Q: What does r2SCAN give for the (10-11) surface of MoAlSi [P3212]?
A: The surface energy γ is 2.24 J/m^2.

Task: estimate the r2SCAN result for the (013) surface plane of C2 Nb1 V3 [Imma, No. 74].
Answer: electron work function 4.28 eV

Q: What does r2SCAN give for Ag1 H2 P1 S1 [P2$_1$/c, No. 14]?
A: The magnetic moment per atom is 0.00 μ_B/atom.

Task: estimate the r2SCAN result for ScNi4Zn [F-43m].
Answer: incompressibility 168 GPa